Computed values

We ran RPBE on N diffusion within the Σ5 symmetric tilt grain boundary with (210) boundary plane and [001] tilt axis in fcc Ag (remark: the same calculation in r2SCAN missed its lab check) and found that its relative energy of substitutional N, referenced to the most stable N state there is 0.20 eV and its energy penalty for interstitial occupancy by N relative to its most stable state there is 0.00 eV.
We ran DFT-r2SCAN on N diffusion along the coincidence interface of Rh(111) with N-terminated TiN(111) (matched at 16:13 surface cells, rotated by 13.9°, TiN strained by -0.4% and -0.4%) (remark: this method missed its lab check; an idealized interface) and found that its relative energy of substitutional N, referenced to the most stable N state there is 0.00 eV and its energy penalty for interstitial occupancy by N relative to its most stable state there is 0.10 eV.
When nitrogen diffusion along the Σ9 (221)[1-10] symmetric tilt grain boundary in bcc Mo is calculated with DFT-r2SCAN (remark: this method missed its lab check), the relative energy of substitutional N, referenced to the most stable N state there is 0.44 eV and the energy penalty for interstitial occupancy by N relative to its most stable state there is 0.00 eV.
We ran RPBE on N migration in bulk fcc Au (remark: the same calculation in r2SCAN missed its lab check) and found that its relative energy of substitutional N, referenced to the most stable N state there is 0.25 eV and its energy penalty for interstitial occupancy by N relative to its most stable state there is 0.00 eV.